Task: estimate the binary-encounter-Bethe (BEB) theory on Hartree-Fock orbitals with an ωB97M-V threshold result for gaseous GeF4(NCMe) (name: (acetonitrile)tetrafluorogermanium) (remark: not checked against measurements).
Answer: peak total electron-impact ionization cross section 11.4 Å² and electron energy at the peak of the ionization cross section 104 eV

Q: What does transition-state theory on optB88-vdW//r²SCAN+rVV10 give for the reaction [CHO2]* + Ru(EtCp)2 → EtCp* + [CHO2]Ru(EtCp) (Ru(EtCp)2 = bis(ethylcyclopentadienyl)ruthenium) at a full inhibitor layer of HCOOH (bound by HCOOH + OH* → CHO2* + H2O; 1.4 per nm²) on model SiOCH: methylated a-SiO2, 2.8 Si-CH3 nm⁻², 1.4 OH nm⁻² (1.45 nm² cell, gas at 10 Pa) (remark: not checked against measurements; one patch of a glass that a learned potential made; the slab may have a lower form; with estimated vibrations)?
A: The Arrhenius activation energy of desorption of the gaseous product (250 °C) is 1.05 eV and the log10 of the rate constant of desorption of the gaseous product in s⁻¹ (250 °C) is 6.8.